Calculated properties

## bare Mo(110), reaction MoCl5 → MoCl5* (between the inhibitors) at a full inhibitor layer of butanethiol (bound by BuSH → C4H9S* + ½ H2; 5.9 per nm²), 1.54 nm² cell, gas at 10 Pa
transition-state theory on rev-vdW-DF2//r²SCAN+rVV10 results
remark: not checked against measurements; each molecule is taken to wait as the bound ion; from a constrained structure, not a true saddle; the adsorbed precursor is ionized, so this holds only at about one per cell; the inhibitors move aside, over an unknown barrier; the top may be a constrained point on the way into the layer; with estimated vibrations
log10 of the rate constant of the reaction from the adsorbed state in s⁻¹ (400 °C): -10.5

## 4H-SiC (P63mc) with In on 2.08% of the C sites (1.0×10²¹ cm⁻³), periodic array of neutral dopants, site beside 4 Si (hexagonal), at the undoped r2SCAN lattice, site symmetry 3m, no spin-orbit coupling
LAK on r²SCAN geometries results
remark: not checked against measurements; another form is close in energy, and other methods may prefer it
magnetic moment per dopant: 1 μB
magnetic moment on In: 0.30 μB
magnetic moment on In's neighbors: 0.18 μB

## fluorinated β-Ga2O3(010) with 11.6 F/nm², ligand transfer F* + AlCl(CH3)2 → CH3* + AlFCl(CH3), which hands CH3 to a top Ga atom (originally bonded to 3 F and 2 O; already with 1 CH3 in place of as many F), 1.37 nm² cell
HSE06-D3(BJ)//r²SCAN+rVV10 results
remark: r2SCAN+rVV10 missed its lab check on barriers; a higher saddle may lie on the way; a lower path may exist; the barrier may be largely the molecule's release from another site; the surface is metastable, as it has a lower form
activation barrier (from the adsorbed state): 1.84 eV
transition-state energy (relative to the separated reactants): -0.08 eV
reverse barrier (from the adsorbed products): 0.54 eV

## CHCHCO* + O* → CCHCO* + OH* step on the (0001) surface of Ru
r²SCAN+rVV10//rev-vdW-DF2 results
remark: the same calculation in rev-vdW-DF2 missed its lab check
activation barrier from the separately adsorbed reactants: 1.66 eV

## an interstitial N2 molecule in amorphous In-Ga-Zn oxide (In:Ga:Zn = 10:1:1), at a site beside a void where it rests at charge 0 as an N2 molecule, with N bonded to In at 2.61 Å, In at 2.63 Å, and N bonded to Zn at 2.23 Å, Fermi level at the conduction band minimum, against N2 gas
HISS results
remark: a learned potential made the glass; not checked against measurements; without dispersion; one site in one model
formation energy (charge 0): 1.42 eV

## tetragonal SrTiO3 (I4/mcm), vacancy of Ti, charge -1, spin 1/2, about C1 symmetry, nucleus: O with 1 Ti at 1.76 Å and 4 Sr at 2.58 to 2.71 Å, 3.47 Å from the atom with the most spin
r²SCAN on HSE06 geometries results
remark: this charge is never the stable one; the state is in doubt; some of the distortion may be the host's own; in a test radical the isotropic part was over 25% off the all-electron value
isotropic ¹⁷O hyperfine coupling a: -6.19 MHz
axial ¹⁷O hyperfine coupling b (A∥ = a + 2b): -2.37 MHz

## Ba-substituted perovskite SrTiO3 (4 Ba on Sr sites per 8 formula units), one quasi-random cell, (001) film at -1% biaxial strain, space group P42mc, pseudocubic axes a ≤ b, single domain at 0 K and fixed strain
LDA results
remark: the same calculation in r2SCAN+rVV10 missed its lab check; for one orientation of the dopants; the cell is polar, so this may be a frozen ferroelectric's response; omits the quantum motion that keeps real SrTiO3 non-polar
permittivity between fields of ±1 MV/cm (normal to the film): 59.7
polarization induced by 1 MV/cm (normal to the film, in the stiffer sense): 4.15 μC/cm²
energy density stored at 1 MV/cm (normal to the film, in the stiffer sense): 1.96 J/cm³

## F-atom loss on electron ionization of gaseous GaOF (products: GaO⁺ + F + 2 e⁻)
ωB97M-V//ωB97X-D3(BJ) results
remark: not checked against measurements; unsure, as CCSD(T) disagrees
thermochemical threshold energy at 0 K: 14.38 eV

## Ni2B (I4/mcm)
optB88-vdW//rev-vdW-DF2 results
remark: not checked against measurements
harmonic enthalpy of formation at 298 K: -0.250 eV/atom

## tantalum disilicide (TaSi2) (P6_222, No. 180), O_Si at the (0001) stacking fault, with a shift of 1/6[2-1-10]
r²SCAN results
remark: not checked against measurements; a lower structure may be missing
segregation energy (on the site nearest the fault plane, negative if bound): 0.066 eV
segregation energy (on the lowest site near the fault, negative if bound): -0.268 eV
change in the fault energy per 1% of sites (estimated for a dilute random solution): -3.1 mJ/m²

## gaseous SnMe3(Me-amd), Me-amd: N,N'-dimethylacetamidinato
PBE0-D3(BJ) results
shortest Sn-C distance (centre to ligand): 2.138 Å
longest Sn-C distance (centre to ligand): 2.166 Å
shortest Sn-N distance (centre to ligand): 2.102 Å
longest Sn-N distance (centre to ligand): 2.619 Å
intrinsic atomic orbital charge on the central Sn: 1.29 e
Bader charge on the central Sn: 1.80 e

## uncovered TiN(100) compared with amorphous SiO2 having an OH density of 4.1 nm⁻², initial uptake of (2,4-dimethylpentadienyl)(ethylcyclopentadienyl)ruthenium after the inhibitor butylphosphonic acid (100 Pa; a layer with a one-molecule gap in each cell wherever it stays), precursor at 10 Pa
transition-state theory on r²SCAN+rVV10 (no better than guessing on published processes) results
remark: this method missed its lab check on sticking probabilities; first steps on ideal surfaces, not a film's selectivity; one patch of a glass that a learned potential made; the slab has a lower form; this approach missed its lab check on selectivity; uptake on SiO2 is rough; uptake on TiN(100) may be too low
log10 of the uptake rate on TiN(100) over that on SiO2 (150 °C): -41.7
log10 of the uptake rate on TiN(100) over that on SiO2 (250 °C): -33.5
log10 of the uptake rate on TiN(100) over that on SiO2 (350 °C): -28.4